When the 119Sn Mössbauer resonance in CoPt2Sn4 in R-3m is calculated with r2SCAN, the average Mössbauer isomer shift (IS) referenced to CaSnO3 or SnO2 is 1.91 mm/s. When NaVSe2F2 in P21 is calculated with r2SCAN, the ħω_p is 2.23 eV, the root mean square (RMS) electron velocity on the Fermi surface is 3.12 ×10⁵ m/s, the interconnect figure of merit ρλ is 47.8 ×10⁻¹⁶ Ω m², the lowest free-carrier plasma energy is 0.05 eV, the plasma frequency along the direction where it is highest is 3.85 eV and the resistivity–mean free path product along the best axis is 16.0 ×10⁻¹⁶ Ω m². When D03 TbMg3 is calculated with r2SCAN, the G is 30.0 GPa, the modulus of elasticity in tension is 72.9 GPa, the Poisson's coefficient ν is 0.22, the mass density is 3.95 g/cm³, the bulk modulus B is 42.8 GPa and the elastic anisotropy (universal index) is 1.6. We ran r2SCAN+U on zinc iron oxide in R3m and found that its electron effective mass mn* (density of states) is 3.0 m₀, its effective density of states for electrons at T = 300 K is 1.3e+20 cm⁻³, its energy of the next same-spin conduction band above the lowest conduction band is 0.00 eV, its energy separation to the opposite-spin conduction band minimum is 0.41 eV, its hole effective mass mp* is 4.2 m₀ and its density-of-states mass md* for holes is 2.1 m₀. We ran r2SCAN+U+rVV10 shifted to the HSE06 gap on KTl2VCl6 in R-3 and found that its direct-transition absorption onset at α = 1 × 10⁴ cm⁻¹ is 3.61 eV, its theoretical absorption onset relative to the band gap is 0.84 eV, its direct-transition absorption onset at α = 10 × 10⁴ cm⁻¹ is 4.81 eV, its direct absorption coefficient at 589 nm is 0.00 per μm and its maximum theoretical PV efficiency for a 0.5-micrometer-thick absorber (direct absorption only) is 1.9 %. We ran r2SCAN on K2Ga2As2O7 in P-3m1 and found that its ab-plane effective electron mass is 2.4 m₀ and its effective electron mass in the c direction is 1.1 m₀. When GeO2 in I-4m2 is calculated with r2SCAN shifted to the HSE06 gap, the RI at 589 nm (polarization ⊥ c) is 1.58 and the RI at 589 nm (along c) is 1.59. Experiment gives GeO2 (quartz type, P3121) a refractive index of 1.724 (single crystal, at 589 nm, along c). Experiment gives GeO2 (α-quartz type, P3121) a refractive index of 1.695 (in the basal plane). When Ir2SnSb in Pmc2_1 is calculated with r2SCAN, the bulk modulus B is 148 GPa. When RhIrGaAl in F-43m is calculated with r2SCAN, the number of electrons in occupied 4d states per Rh atom is 8.4, the centroid of the occupied Rh 4d PDOS (EF = 0) is -3.59 eV, the number of electrons in occupied 5d states per Ir atom is 8.2, the centroid of the occupied Ir 5d PDOS (EF = 0) is -3.81 eV, the number of electrons in occupied 4s states per Ga atom is 0.9 and the centroid of the occupied Ga 4s PDOS (EF = 0) is -8.89 eV. When BiMn(BO3)2 in P-1 is calculated with r2SCAN+U, the energy above the ground-state hull is 23 meV atom⁻¹, the mass density is 5.82 g/cm³ and the ΔHf (incl. SOC) is -2.148 eV atom⁻¹. When Au4In in C2/m is calculated with r2SCAN, the g(EF) is 0.28 per eV per atom. When RbKGeSe2S in C2/m is calculated with r2SCAN+rVV10, the ΔHf is -1.05 eV atom⁻¹.